First-principles data

Crystal; Symmetry; System; Functional; Remark; Result
(11-20)-oriented Al4RhIr2Ti surface; R-3m; slab thickness = 6.4 Å; r2SCAN; not the ground state; "mean nearest-neighbor separation 2.531 Å; film thickness (nucleus to nucleus) 4.720 Å; shortest interatomic distance 2.432 Å"
(100)-oriented BiLaTe surface; Pnma; slab thickness = 8.0 Å; r2SCAN; -; "mean nearest-neighbor separation 3.261 Å; film thickness (nucleus to nucleus) 6.559 Å; shortest interatomic distance 3.143 Å"
(010)-oriented AuCsSe3 surface; C2/c; slab thickness = 13.1 Å; HSE06; -; "mean nearest-neighbor separation 2.634 Å; film thickness (nucleus to nucleus) 11.68 Å; shortest interatomic distance 2.360 Å"
(100)-oriented Ir4Fe3Cr surface; I4/mmm; slab thickness = 9.3 Å; PBEsol; doubtful; "mean nearest-neighbor separation 2.541 Å; film thickness (nucleus to nucleus) 7.428 Å; shortest interatomic distance 2.508 Å"
(10-10)-oriented Al3AgLa3Ge2 surface; P-62m; slab thickness = 18.9 Å; r2SCAN; -; "mean nearest-neighbor separation 2.855 Å; film thickness (nucleus to nucleus) 18.01 Å; shortest interatomic distance 2.613 Å"
(11-20)-oriented HgLiRbF6 surface; P312; slab thickness = 5.4 Å; PBEsol; -; "mean nearest-neighbor separation 1.994 Å; film thickness (nucleus to nucleus) 4.914 Å; shortest interatomic distance 1.794 Å"
(11-20)-oriented Ti2N surface; P-31m; slab thickness = 10.2 Å; r2SCAN; -; "mean nearest-neighbor separation 2.036 Å; film thickness (nucleus to nucleus) 9.046 Å; shortest interatomic distance 1.932 Å"
(11-20)-oriented GaZnZr4C2 surface; P-6m2; slab thickness = 6.6 Å; r2SCAN; -; "mean nearest-neighbor separation 2.261 Å; film thickness (nucleus to nucleus) 4.923 Å; shortest interatomic distance 2.130 Å"
(11-20)-oriented LaSeF surface; P63/mmc; slab thickness = 8.4 Å; r2SCAN; -; "mean nearest-neighbor separation 2.573 Å; film thickness (nucleus to nucleus) 6.748 Å; shortest interatomic distance 2.257 Å"
SnO2; Fd-3m; (001) surface, 6.7 Å film; r2SCAN; -; "mean nearest-neighbor separation 2.064 Å; film thickness (nucleus to nucleus) 4.872 Å; shortest interatomic distance 2.012 Å"
(100)-oriented Pt2GeSn surface; Pmmn; slab thickness = 11.9 Å; r2SCAN; -; "mean nearest-neighbor separation 2.564 Å; film thickness (nucleus to nucleus) 10.15 Å; shortest interatomic distance 2.457 Å"
MgV4AlC2; P-6m2; (11-20) surface, 7.3 Å film; r2SCAN; -; "mean nearest-neighbor separation 2.166 Å; film thickness (nucleus to nucleus) 6.196 Å; shortest interatomic distance 1.893 Å"
(100)-oriented NiSr2O3Cl surface; P4/nmm; slab thickness = 3.8 Å; r2SCAN; -; "mean nearest-neighbor separation 2.190 Å; film thickness (nucleus to nucleus) 3.132 Å; shortest interatomic distance 1.840 Å"
(010)-oriented Zr3ScY2N6 surface; C2/m; slab thickness = 9.8 Å; r2SCAN; -; "mean nearest-neighbor separation 2.209 Å; film thickness (nucleus to nucleus) 8.492 Å; shortest interatomic distance 2.123 Å"
ReMoS3Te; Pmn21; nanosheet, N = 4 layers; r2SCAN+D3(BJ); -; "mean nearest-neighbor separation 2.447 Å; vertical distance between the top and bottom atoms 22.71 Å; average layer spacing d_avg 6.426 Å"
(010)-oriented ZnCu5Au4 surface; C2/m; slab thickness = 7.7 Å; r2SCAN; -; "mean nearest-neighbor separation 2.610 Å; film thickness (nucleus to nucleus) 5.957 Å; shortest interatomic distance 2.576 Å"
(11-20)-oriented Al2ZnAu2La surface; P-3m1; slab thickness = 8.8 Å; r2SCAN; -; "mean nearest-neighbor separation 2.690 Å; film thickness (nucleus to nucleus) 6.692 Å; shortest interatomic distance 2.522 Å"
(010)-oriented Sr5N2S2 surface; C2/m; slab thickness = 4.9 Å; PBEsol; -; "mean nearest-neighbor separation 2.559 Å; film thickness (nucleus to nucleus) 3.018 Å; shortest interatomic distance 2.414 Å"
BiSbTe3; R3m; nanosheet, 1L; r2SCAN+D3(BJ); -; "mean nearest-neighbor separation 3.054 Å; vertical distance between the top and bottom atoms 7.471 Å; a-axis length 4.316 Å"
Zn3SSeTe; Imm2; (100) surface, 8.1 Å film; HSE06; -; "mean nearest-neighbor separation 2.398 Å; film thickness (nucleus to nucleus) 6.534 Å; shortest interatomic distance 2.296 Å"
(10-10)-oriented GaRuMg2 surface; P63/mmc; slab thickness = 11.2 Å; r2SCAN; -; "mean nearest-neighbor separation 2.574 Å; film thickness (nucleus to nucleus) 9.706 Å; shortest interatomic distance 2.389 Å"
(110)-oriented SnAuMg2 surface; P4/mmm; slab thickness = 9.2 Å; r2SCAN; -; "mean nearest-neighbor separation 2.845 Å; film thickness (nucleus to nucleus) 6.816 Å; shortest interatomic distance 2.726 Å"
Pd3Ni7; C2/m; (100) surface, 12.7 Å film; PBEsol; -; "mean nearest-neighbor separation 2.486 Å; film thickness (nucleus to nucleus) 11.43 Å; shortest interatomic distance 2.423 Å"
(010)-oriented Rh5Si3 surface; Pbam; slab thickness = 5.1 Å; r2SCAN; -; "mean nearest-neighbor separation 2.353 Å; film thickness (nucleus to nucleus) 4.214 Å; shortest interatomic distance 2.292 Å"
AgAs2; P21/c; (001) surface, 15.4 Å film; r2SCAN; -; "mean nearest-neighbor separation 2.447 Å; film thickness (nucleus to nucleus) 14.88 Å; shortest interatomic distance 2.272 Å"
LaRhGa3; I4mm; (100) surface, 4.3 Å film; r2SCAN; -; "mean nearest-neighbor separation 2.586 Å; film thickness (nucleus to nucleus) 2.632 Å; shortest interatomic distance 2.472 Å"
(100)-oriented Zn4Cu4Ca surface; I4/m; slab thickness = 8.2 Å; r2SCAN; -; "mean nearest-neighbor separation 2.514 Å; film thickness (nucleus to nucleus) 6.936 Å; shortest interatomic distance 2.393 Å"
WCoGe; P-62m; (10-10) surface, 5.2 Å film; r2SCAN; -; "mean nearest-neighbor separation 2.454 Å; film thickness (nucleus to nucleus) 4.059 Å; shortest interatomic distance 2.402 Å"
Sc2AsSe; -; (11-20)-oriented film, ~10 Å thick ({110} of the parent cubic lattice), outermost Sc replaced by Sm; PBEsol; -; "mean nearest-neighbor separation 2.687 Å; vertical distance between the top and bottom atoms 7.945 Å; nearest-neighbour distance from a substitution site to the rest of the slab 2.702 Å"
(10-11)-oriented Sn4Cu2Au surface; R-3m; slab thickness = 11.2 Å; r2SCAN; -; "mean nearest-neighbor separation 2.678 Å; film thickness (nucleus to nucleus) 9.763 Å; shortest interatomic distance 2.606 Å"
Nb3Ge2; P4/mbm; (100) surface, 6.8 Å film; r2SCAN; -; "mean nearest-neighbor separation 2.624 Å; film thickness (nucleus to nucleus) 5.510 Å; shortest interatomic distance 2.599 Å"
(110)-oriented AlPtRhMn surface; F-43m; slab thickness = 4.3 Å; PBEsol; -; "mean nearest-neighbor separation 2.560 Å; film thickness (nucleus to nucleus) 2.393 Å; shortest interatomic distance 2.544 Å"